Simulation summary

PBEsol ΔSCF on r2SCAN+rVV10 geometries predicts that a surface Co atom (bonded to 9 Co, and to Cl of the adsorbate; 0.1 Å above the adsorbate-free surface's top heavy atom; one of 5 alike) beside the adsorbed product of the step TiCl4 → TiCl3* + Cl* on clean Co(0001) (adsorbate coverage of 1.19 per nm²) (remark: its lab check passed, but had no case like this; the product may have lower forms; about the mean of a spin-split line) has a cobalt 2p3/2 core-electron binding energy shift (ΔCEBE) from the same level in the substrate of -0.21 eV.